First-principles data

With PET-MAD-S 1.6 (machine-learned potential), we obtain for Sc4S (R-3m) a softest optical mode frequency at q = 0 (negative if unstable) of 82.18 cm⁻¹.
With r²SCAN+D3(BJ), we obtain for a (001) slab of Hf<sub>2</sub>Pt<sub>3</sub> (I4/mmm) (21.8 Å thick) a specific surface energy of 2.62 J/m^2.
With r²SCAN+D3(BJ)-ATM, we obtain for ordered CdS<sub>0.6</sub>Te<sub>0.4</sub> (Imm2) a conduction-band effective mass of 0.12 mₑ.
Calculations on Pd<sub>8</sub>AgGa<sub>2</sub> (C2/m) with r2SCAN yield a minimum interatomic distance of 2.510 angstrom.
Calculations on La<sub>5</sub>Ag<sub>4</sub>Sn (P4/mmm) with PET-OMat-S (machine-learned potential) yield a Hill-averaged shear modulus G<sub>H</sub> of 18.03 GPa, a Young's modulus (Voigt–Reuss–Hill average) of 48.13 GPa, a second-order elastic constant C<sub>11</sub> of 71.71 GPa, a second-order elastic constant C<sub>12</sub> of 32.03 GPa, a second-order elastic constant C<sub>13</sub> of 40.15 GPa and a second-order elastic constant C<sub>33</sub> of 68.30 GPa.
Calculations on a (110) slab of Pt<sub>3</sub>Cu (P4/mmm) (5.8 Å thick) with PBEsol yield a work function of 5.55 eV.
Calculations on a (001) slab of Co<sub>8</sub>Au (I4/mmm) (7.1 Å thick) with HISS (remark: doubtful: it includes the strain energy of another functional's geometry) yield a specific surface energy of 1.18 J/m^2.
Calculations on VHf2Se6 (P-31m) with r²SCAN+rVV10 yield a magnetic moment per atom of 0.13 Bohr magnetons per atom.
With HSE06, we obtain for Ni<sub>3</sub>O<sub>8</sub> (R-3) (remark: not the ground state) a density of states within about 0.4 eV of the Fermi energy of 0.168 states/eV per atom, a spin polarization ratio near the Fermi energy of 99.93 % and a max. atomic spin moment m<sub>s</sub> of 1.482 μB.
With r²SCAN+rVV10, we obtain for a (110) slab of LaCoPdSb<sub>2</sub> (P4/nmm) (4.5 Å thick) a specific surface energy of 1.07 J/m^2.
Calculations on the (11-20) surface of Pb3SnS3Se (R3m) (4.2 Å film) with LDA (remark: doubtful: it includes the strain energy of another functional's geometry) yield a specific surface energy of 0.32 J/m^2.
With PET-MAD-S 1.6 (machine-learned potential), we obtain for a Ga dopant on an In site (site 1 of 2) in Pd<sub>12</sub>In<sub>3</sub>Sn (P4/mmm) (1 in every 6 substituted) a substitution energy E<sub>sub</sub> of 0.14 eV.
Calculations on a (001) slab of Ta<sub>2</sub>Nb<sub>9</sub> (C2/m) (18.6 Å thick) with r2SCAN yield an average nearest-neighbor distance ⟨d<sub>NN</sub>⟩ of 2.762 angstrom, a distance between the top and bottom atomic planes of the slab of 17.48 angstrom and a minimum interatomic distance of 2.595 angstrom.
With HSE06, we obtain for Hf<sub>4</sub>Fe<sub>2</sub>PdPtSb<sub>4</sub> (I-4) a mass density of 11.40 g/cc, an average nearest-neighbor distance ⟨d<sub>NN</sub>⟩ of 2.637 angstrom, a lattice parameter a of 6.194 angstrom, a unit-cell parameter c of 12.25 angstrom, a mean nearest-neighbour (NN) distance of platinum for a coordination number of 8 of 2.730 angstrom and a mean nearest-neighbour (NN) distance of palladium for a coordination number of 8 of 2.722 angstrom.
Calculations on a Sn dopant on a Ge site in Ni<sub>5</sub>GeSi (P4/mmm) (1 in every 4 substituted) with r²SCAN+SOC (remark: doubtful: it includes the strain energy of another functional's geometry) yield a substitution energy E<sub>sub</sub> of 0.48 eV.
With PBEsol+DMFT, we obtain for TaV<sub>2</sub>SnS<sub>8</sub> (P2/m) a maximum PM-phase persistent d-shell moment of 1.635 μB, a largest equal-time local magnetic moment of any d shell of 2.244 μB and a mass enhancement m*/m of 2.442.
With r2SCAN, we obtain for a neutral Hf vacancy (8-fold site) in Hf<sub>3</sub>TaRu<sub>2</sub> (P4/mmm) (calculated in a cell of 24 atoms) a density of states within about 0.4 eV of the Fermi energy of 0.705 states/eV per atom.
Calculations on MgY<sub>2</sub>Cd<sub>4</sub> (C2/m) with PET-MAD-S 1.6 (machine-learned potential) yield a compression modulus of 56 GPa.
Calculations on a (001) slab of BaAg<sub>4</sub>As<sub>2</sub> (P4<sub>2</sub>/mnm) (10.7 Å thick) with vdW-DF2 (remark: doubtful: it includes the strain energy of another functional's geometry) yield a specific surface energy of 0.65 J/m^2.
With LDA, we obtain for a (001) slab of Tl<sub>2</sub>ZrBr<sub>6</sub> (C2/m) (12.2 Å thick) an ionization energy of 6.56 eV.
Calculations on a (001) slab of Zr<sub>2</sub>In (C2/m) (13.8 Å thick) with PBEsol yield a density of states within about 0.2 eV of the Fermi energy of 0.972 states/eV per atom.
Calculations on a Br dopant on a Se site in Sc<sub>5</sub>CSe<sub>4</sub> (I4/m) (1 in every 12 substituted) with GAM (remark: doubtful: it includes the strain energy of another functional's geometry) yield a substitution energy E<sub>sub</sub> of 0.89 eV.
With PBEsol, we obtain for a neutral Rh vacancy (site 1 of 2) in Rh<sub>3</sub>Cu (I4/mmm) (calculated in a cell of 32 atoms) a density of states within about 0.4 eV of the Fermi energy of 1.304 states/eV per atom.
With PET-OMat-S (machine-learned potential), we obtain for a neutral Nb vacancy (site 5 of 5) in TaNb<sub>14</sub>Rh (P4/mmm) (32-atom cell, chemical potentials of the pure elements) a formation energy E<sub>f</sub> of 2.97 eV.
Calculations on a neutral Pt interstitial in Zr4PtSi (P4/mcc) (24-atom cell, from the pure elements) with r2SCAN yield a formation energy E<sub>f</sub> of 1.55 eV.
With PBEsol, we obtain for Ni substituting for Ta in Ta3Sn (Pm-3n) (1 in 24) a substitution energy E<sub>sub</sub> of 0.16 eV.
Calculations on a (100) slab of Pt<sub>3</sub>Ni (I4/mmm) (5.7 Å thick) with HSE06 (remark: doubtful: it includes the strain energy of another functional's geometry) yield a specific surface energy of 1.89 J/m^2.
Calculations on a (100) slab of YBiV<sub>2</sub>O<sub>8</sub> (I-4m2) (3.6 Å thick) with PBEsol yield a specific surface energy of 0.51 J/m^2.
With r2SCAN, we obtain for the (100) surface of HfNb2TiO8 (Cmm2) (10.1 Å film) (remark: doubtful: the cells may differ in a second way, such as a distortion that only some of them made, so their differences needn't come from the stated change) a magnetic moment per atom of 0.09 Bohr magnetons per atom.
With LDA, we obtain for AgInP2Se6 (P-31c) a computed band-gap energy of 0.49 eV.
With PBEsol, we obtain for a (110) slab of ZrAu<sub>2</sub> (I4/mmm) (5.0 Å thick) a density of states within about 0.2 eV of the Fermi energy of 0.598 states/eV per atom.
With vdW-DF-cx, we obtain for neutral interstitial Mo in Mo<sub>2</sub>SnSe<sub>6</sub> (Cm) (calculated in a cell of 27 atoms) (remark: doubtful: the average over energy may be far from the value at the Fermi level itself, and can even change the other way) a density of states within about 0.4 eV of the Fermi energy of 0.231 states/eV per atom.